{"formula": "CoLaSi₂(101̄4) surface", "sg": "R3̄m", "case": "no spin", "xc": "r2SCAN", "E_vac − E_F [eV]": 3.86}